First-principles data

PrPt2B2C (I4/mmm) / DFT-r2SCAN / elastic constant (C11) 290 GPa / elastic constant (C12) 186 GPa / elastic constant (C13) 142 GPa / elastic constant (C33) 343 GPa / elastic constant (C44) 74.1 GPa / elastic constant (C66) 151 GPa
Cu2ZnInSe4 (I-42m) / DFT-r2SCAN / interband ε2 (3 eV) 3.1 / interband ε2 (5 eV) 10
In2S3 (Fddd) / DFT-r2SCAN / electron effective mass 0.63 electron masses
LaNi3Ga2 (P6/mmm) / DFT-r2SCAN / width of hyperbolic range 0.00 eV / mean interband ε2 from 800 to 2500 nm 30
HgCdTeSe (R3m) / HSE06 with spin–orbit coupling / electron effective mass 0.04 electron masses
TiIrSn (Cm) / DFT-r2SCAN / energy above hull 0.0 meV/atom / cohesive energy 5.75 eV/atom / density 10.58 g/cm³ / formation energy with spin-orbit coupling -0.719 eV/atom
Pd3Ag4Au (Immm) / DFT-r2SCAN / states at Fermi level with spin-orbit coupling 0.30 per eV per atom
Ba3Pd2Sb3 (Cmcm) / r2SCAN+rVV10 / colour CIELAB (L*) 70 / colour CIELAB (a*) -2 / colour CIELAB (b*) 5 / colour CIELAB (C*) 6